PBE+D3(BJ) gives a sheet of 2H-SnS2 (2-layer-thick film) a cleaving energy of 0.34 J/m^2.

PBE+D3(BJ) gives a sheet of Ga4Te2SeS (space group No. 6) (2-layer-thick film) a cleaving energy of 0.31 J/m^2.

rev-vdW-DF2 predicts that a sheet of VSe2 (space group No. 164) (3-layer-thick film) has a cleaving energy of 0.38 J/m^2.

r2SCAN+rVV10 gives a sheet of HfNBr (space group No. 59) (3-layer-thick film) a cleaving energy of 0.24 J/m^2.